First-principles data

InGaAlN3 [P3m1] by GGA-PBE => length of lattice vector a 3.301 Å, cell parameter along the c axis 16.22 Å